First-principles data

Pt3La4Te (P63/mmc, no. 194) by DFT (r2SCAN) → plasma frequency 1.25 eV, rms Fermi velocity 3.13 ×10⁵ m/s, resistivity times mean free path 110 ×10⁻¹⁶ Ω m², lowest plasma frequency 1.10 eV, highest plasma frequency 1.51 eV, resistivity times mean free path along best axis 92.4 ×10⁻¹⁶ Ω m²
In3Au2PtSc2Y (Amm2, no. 38) by DFT (r2SCAN) → plasma frequency 3.46 eV, rms Fermi velocity 4.73 ×10⁵ m/s, resistivity times mean free path 20.0 ×10⁻¹⁶ Ω m², lowest plasma frequency 2.19 eV, highest plasma frequency 5.13 eV, resistivity times mean free path along best axis 9.67 ×10⁻¹⁶ Ω m²
Pd3Nb (P63/mmc, no. 194) by DFT (r2SCAN) → plasma frequency 3.94 eV, rms Fermi velocity 3.90 ×10⁵ m/s, resistivity times mean free path 14.9 ×10⁻¹⁶ Ω m², lowest plasma frequency 3.11 eV, highest plasma frequency 4.29 eV, resistivity times mean free path along best axis 12.5 ×10⁻¹⁶ Ω m²
PtNi2Ag2O6 (C2/m, no. 12) by r²SCAN+U → plasma frequency 1.59 eV, rms Fermi velocity 1.87 ×10⁵ m/s, resistivity times mean free path 39.3 ×10⁻¹⁶ Ω m², lowest plasma frequency 1.44 eV, highest plasma frequency 1.68 eV, resistivity times mean free path along best axis 34.5 ×10⁻¹⁶ Ω m²
ZnIrNi3 (P21/c, no. 14) by DFT (r2SCAN) → plasma frequency 2.92 eV, rms Fermi velocity 2.25 ×10⁵ m/s, resistivity times mean free path 15.0 ×10⁻¹⁶ Ω m², lowest plasma frequency 2.74 eV, highest plasma frequency 3.21 eV, resistivity times mean free path along best axis 14.0 ×10⁻¹⁶ Ω m²
Zr8Ni3Au (C222) by DFT (r2SCAN) → plasma frequency 2.46 eV, rms Fermi velocity 2.21 ×10⁵ m/s, resistivity times mean free path 19.5 ×10⁻¹⁶ Ω m², lowest plasma frequency 2.25 eV, highest plasma frequency 2.76 eV, resistivity times mean free path along best axis 15.2 ×10⁻¹⁶ Ω m²
Ag5Pt2La4 (P2/m, no. 10) by DFT (r2SCAN) → plasma frequency 3.05 eV, rms Fermi velocity 3.72 ×10⁵ m/s, resistivity times mean free path 21.3 ×10⁻¹⁶ Ω m², lowest plasma frequency 2.72 eV, highest plasma frequency 3.25 eV, resistivity times mean free path along best axis 19.2 ×10⁻¹⁶ Ω m²
Fe5Hf2B4 (Fmmm, no. 69) by DFT (r2SCAN) → plasma frequency 2.94 eV, rms Fermi velocity 2.71 ×10⁵ m/s, resistivity times mean free path 16.8 ×10⁻¹⁶ Ω m², lowest plasma frequency 2.44 eV, highest plasma frequency 3.39 eV, resistivity times mean free path along best axis 13.3 ×10⁻¹⁶ Ω m²